ScNi2Ga [P63/mmc] by r2SCAN meta-GGA -> nearest neighbours (Ni–Ga) 2.42 Å, nearest neighbours (Sc–Ni) 2.65 Å
Cr2NiRh2 [C2/m] by r2SCAN meta-GGA -> nearest neighbours (Cr–Rh) 2.56 Å, nearest neighbours (Ni–Rh) 2.60 Å
LaAgSi2 [P21/m] by r2SCAN meta-GGA -> nearest neighbours (Si–Si) 2.38 Å, nearest neighbours (Ag–Si) 2.53 Å, nearest neighbours (La–Si) 3.21 Å
Cs2CaAg2(SCN)6·2H2O [P21/c] by r²SCAN+rVV10 -> nearest neighbours (O–H) 0.98 Å, nearest neighbours (C–N) 1.17 Å, nearest neighbours (C–S) 1.63 Å, nearest neighbours (Ca–O) 2.38 Å, nearest neighbours (Ag–S) 2.52 Å, nearest neighbours (Cs–N) 3.27 Å